We ran DFT (LDA) on ordered Cd0.5Hg0.5Se in P3m1, no. 156 and found that its heat of formation is -0.34 eV per atom. When CrFI2 in Immm, no. 71 is calculated with rev-vdW-DF2, the heat of formation is -1.33 eV per atom. When Ti4AgAl5 in P4/mmm, no. 123 is calculated with PET-OMat-S (machine-learned potential), the heat of formation is -0.35 eV per atom. We ran DFT-PBEsol on CaCo2Ge2 in I4/mmm, no. 139 and found that its heat of formation is -0.52 eV per atom.